Calculations on a bismuth-for-silicon substitution (Bi$_{Si}$) in Ni$_{3}$Si in Pm-3m (site fraction 1/8) with PBEsol yield an energy of substitution of 3.19 eV.

With LDA, we obtain for the Fe$_{3}$Ni$_{2}$Pt (110) surface in P4/mmm (t$_{film}$ = 5.5 Å) a magnetic moment of 1.79 μB per atom.

With r2SCAN, we obtain for Y substituting for Rh in WRh3 in P63/mmc (1 in 18) a lattice parameter a of 5.534 angstrom, a lattice parameter c of 4.402 angstrom, an avg. dopant–NN distance (12 neighbors) of 2.829 angstrom and a per-atom volume change ΔV/V$_{0}$ of 3.634 %.

Calculations on a bismuth-for-molybdenum substitution (Bi$_{Mo}$) (site 1 of 3) in Mo$_{3}$S$_{3}$Te$_{5}$V in P1 (site fraction 1/6) with LDA (remark: doubtful: it includes the strain energy of another functional's geometry) yield an energy of substitution of 3.97 eV.

With HSE06, we obtain for the Ge$_{2}$Mn$_{3}$SiZr$_{3}$ (10-10) surface in P-62m (t$_{film}$ = 22.7 Å) (remark: doubtful: it includes the strain energy of another functional's geometry) a surface energy of 2.28 J m⁻².

With CHGNet 0.3.0 (machine-learned potential), we obtain for MnIr5Sn6 in P321 (far pair) a pair interaction energy E$_{int}$ (negative values indicate attraction) of -0.006 eV.

Calculations on Pt$_{4}$S$_{5}$Se$_{5}$Zr in Cm with rVV10 yield an average volume per atom of 21.6 Å³ per atom.

With r2SCAN, we obtain for Cd$_{3}$Gd in P6$_{3}$/mmc a magnetic moment of 1.86 μB per atom.

With r2SCAN, we obtain for AuBaSbSe$_{3}$ in P2$_{1}$/m a lattice parameter a of 8.550 angstrom, a cell parameter along the b axis of 4.104 angstrom and a lattice parameter c of 10.15 angstrom.

With PET-OMAD-S (machine-learned potential), we obtain for Ta4W5 in I4/mmm a C$_{44}$ of 79.97 GPa, a VRH Poisson's ratio of 0.349, a polycrystalline P-wave velocity of 4.327 km s⁻¹, a v$_{t}$ (polycrystal) of 2.082 km s⁻¹ and a Θ$_{D}$ (elastic) of 273.8 K.

Calculations on the (101) surface of PdAuAl4 in P4/mmm (3.4 Å film) with r2SCAN+D3(BJ)-ATM+SOC (remark: doubtful) yield a work function of 4.28 eV.

Calculations on the fluorite O$_{2}$Pa (110) surface (t$_{film}$ = 3.8 Å) with PET-OMat-S (machine-learned potential) yield a surface energy of 0.94 J m⁻².

Calculations on a palladium-for-platinum substitution (Pd$_{Pt}$) (next to 2 Ga, 8 Pt and 2 Y) in GaPt$_{6}$Y in P4/mmm (site fraction 1/24) with r2SCAN+SOC (remark: doubtful: it includes the strain energy of another functional's geometry) yield an energy of substitution of 0.00 eV.

Calculations on the HfNiSi$_{3}$ (100) surface in Cmmm (t$_{film}$ = 7.7 Å) with PBEsol yield a mean density of states in a window of roughly ±0.2 eV centred on E$_{F}$ of 0.371 states/eV per atom.

Calculations on an antimony-for-germanium substitution (Sb$_{Ge}$) in AlC$_{2}$GeTi$_{4}$ in P-6m2 (site fraction 1/4) with PBEsol yield a mean density of states in a window of roughly ±0.4 eV centred on E$_{F}$ of 0.402 states/eV per atom.

With optPBE-vdW, we obtain for a neutral vacancy on the titanium sublattice (V$_{Ti}$) (next to 1 C and 5 N) in CN$_{2}$NbTi$_{2}$ in I4mm (simulation box of 54 atoms) a mean density of states in a window of roughly ±0.4 eV centred on E$_{F}$ of 0.342 states/eV per atom.